HSE06 hybrid DFT run on BeZnSeTe [Pmm2], neutral Te interstitial (Te_i), 32 atoms per supercell finished: largest atomic shift in the host crystal = 1.439 Å
DFT (PBEsol) run on RuIr2Co [Cm] finished: minimum atomic pair distance r_min = 2.591 Å
DFT (PBEsol) run on Ga6Al3As5TeSb3 [P3], dopants far apart finished: binding energy Eb of the defect pair (negative for attraction) = -0.041 eV
WC run on Tl2GeF6 [Fm-3m], (110) surface plane, 9.0 Å thick layer finished: calculated band gap = 4.77 eV